Calculated properties

formula & symmetry & functional & remark & enthalpy of mixing ΔH_mix from the Fm3̄m end members BaSrTi₂O₆ and BaSrHf₂O₆ [meV atom⁻¹] \\
\hline
BaSrHfTiO₆ & F4̄3m, No. 216 & DFT (PBE) & doubtful: the cell and its end members may not have kept one structure & 2.658 \\